Simulation summary

compound, space group, functional, remark, top zone-centre optical mode [cm^-1]
In2GaAs3, Imm2, vdW-DF2, without LO-TO splitting, 210
La2TiGaO6, P4/mmm, MACE-MPA-0 (machine-learned potential), without LO-TO splitting, 627
NaCu3OS, R3m, MACE-MPA-0 (machine-learned potential), without LO-TO splitting, 560
ScGaO3, Cm, DFT (r2SCAN), without LO-TO splitting, 757